tetragonal NiHo4B14 (P4/mnc, no. 128)
functional: r²SCAN
field gradient Vzz (Ni): 5.05 ×10²¹ V/m²
field gradient's asymmetry (Ni): 0.00
quadrupole coupling size (Ni): 19.8 MHz
highest NQR line (Ni): 9.90 MHz